DFT results

HSE06 hybrid DFT gives monoclinic iron phosphorus trisulfide (FePS3) [No. 12] a computed energy band gap of 2.87 eV.

r2SCAN meta-GGA predicts that monoclinic MgN4Nb2 [No. 9] has a computed energy band gap of 1.66 eV.